DFT results

compound; space group; case; method; remark; result
triclinic Ca3WInAs5; P1, triclinic; -; r2SCAN; -; atomic volume 25.1 Å³/atom
tetragonal KNaNdTaO5; P4/nmm, tetragonal; -; r2SCANh; 4f moments left out; net magnetic moment μ 0.00 μB/atom
monoclinic Al2Ge; P2_1/m, monoclinic; -; r2SCAN; -; atomic volume 19.1 Å³/atom
Ca2Fe6O11; R-3m; (0001) surface; r2SCAN; -; IP 3.04 eV
YCrMoN4; Pmmn; -; r2SCAN; -; net magnetic moment μ 0.00 μB/atom
orthorhombic V2ZnB3; Cmcm, orthorhombic; -; PBEsol; -; "shear modulus of elasticity 143 GPa; Young's modulus of elasticity 351 GPa"
tetragonal Nb3Co5B2; P4/mbm, tetragonal; -; r2SCAN; the magnetic order is undecided; net magnetic moment μ 0.60 μB/atom
monoclinic Mg4Hf4V3N11; C2/m, monoclinic; -; r2SCAN; -; "shear modulus of elasticity 168 GPa; Young's modulus of elasticity 400 GPa"
monoclinic Au2MoS4; C2/m, monoclinic; -; r2SCAN+rVV10; -; atomic volume 20.3 Å³/atom
hexagonal Zn2TiMoN4; P6_3/mmc, hexagonal; -; r2SCAN; -; theoretical Eg 0.43 eV
orthorhombic Mo2Mn2Fe2Si5; Ibam, orthorhombic; -; r2SCAN; -; heat of formation -0.35 eV atom⁻¹
orthorhombic HgCd2TeSe2; Imm2, orthorhombic; -; r2SCAN; -; atomic volume 31.1 Å³/atom
orthorhombic SrMgFe2; Cmcm, orthorhombic; -; r2SCAN; the magnetic order is undecided; "maximum on-site magnetic moment 3.11 μ_B; magnetic polarization J 0.00 T; absolute DOS spin polarization at EF 0.00 %; ferromagnetic stabilization energy relative to the lowest competing magnetic order 0.0 meV per magnetic atom"
TlRuO4; P21/c; -; PET-OMat, harmonic, on a structure that the potential relaxed and DFT didn't; -; "lowest zone-center optical phonon frequency (MLIP, imaginary shown as negative) 30 cm^-1; MLIP highest zone-center phonon frequency without the non-analytical correction 689 cm^-1; MLIP-predicted frequency of the softest cell-doubling mode (negative for an unstable mode) 18 cm^-1; frequency of the most unstable phonon mode with a machine-learned interatomic potential (negative, or 0 if all modes are stable) 0 cm^-1; highest phonon frequency from a machine-learned interatomic potential 689 cm^-1; mean phonon frequency ⟨ω⟩ (MLIP) 311 cm^-1"
hexagonal Ti2NiGe2; P6_3/mmc, hexagonal; -; r2SCAN; -; atomic volume 15.2 Å³/atom
orthorhombic CsFeO2; -; -; r2SCAN+U; -; atomic volume 18.5 Å³/atom